DFT results

Within r2SCAN, Pt replacing Zn in IGZO (space group R3m) (ordered model, charge +2, 2 unpaired electrons) is found to have an on-site force constant of Pt along the softest direction of 15.7 eV/Å², an intermediate principal on-site spring constant k_mid of platinum of 15.7 eV/Å² and an on-site force constant of Pt along the stiffest direction of 33.2 eV/Å².